Ti$_3$PN [#63] by isotropic Eliashberg theory in r2SCAN -> superconducting temperature by isotropic Eliashberg theory 0.0 K
ScRu$_4$Sn$_3$ [#229], spin-orbit: if heavy by Eliashberg theory (on r2SCAN's linear response, with PBEsol's spin-orbit correction) -> superconducting temperature by isotropic Eliashberg theory 0.0 K, superconducting temperature by anisotropic Eliashberg theory in r2SCAN, with any correction for spin-orbit coupling 0.0 K, electron-phonon coupling λ 0.08, logarithmic mean energy of the phonons that couple in r2SCAN, with any correction for spin-orbit coupling 18.7 meV, Sommerfeld coefficient γ in r2SCAN, with any correction for spin-orbit coupling 4.48 mJ/(mol K²), product of λ and the phonons' mean square energy in r2SCAN, with any correction for spin-orbit coupling 37 meV²
SrMg$_3$Ga [#11] by isotropic Eliashberg theory in r2SCAN -> superconducting temperature by isotropic Eliashberg theory 0.0 K
Ba2Zn [I4/mmm] by isotropic Eliashberg theory in r2SCAN -> superconducting temperature by isotropic Eliashberg theory 0.5 K